Simulation summary

At the DFT-r2SCAN level, MoRu3Os4 (space group P-6m2) shows a reflectance at 58.4 nm by TDDFT of 39.3 %, a reflectance at 30.4 nm by TDDFT of 1.37 %, a depth of absorption at 58.4 nm by TDDFT of 3.7 nm and a depth of absorption at 30.4 nm by TDDFT of 14.5 nm.